DFT results

formula; space group; case; theory; remark; result
Sc₄GeS₃; -; film, in (100) orientation,, about 8 Å thick; DFT-LDA; doubtful; density of states within about 0.2 eV of the Fermi level 0.331 states/eV per atom
CoNi2; C2/c; (100) surface, 8.0 Å film; MEAM (force field); -; surface energy 1.7 J/m2
monoclinic intermetallic La₂IrRu₂Ni; C2/m, no. 12; -; r2SCAN meta-GGA; -; "mean distance from Ru to its 6 nearest neighbours 2.667 Å; mean distance from Ir to its 6 nearest neighbours 2.744 Å"
hexagonal MgCuP (magnesium copper phosphide); P6₃mc, no. 186; (112̄0) surface plane, 3.9 Å film; r²SCAN+rVV10; -; electron affinity 3.8 eV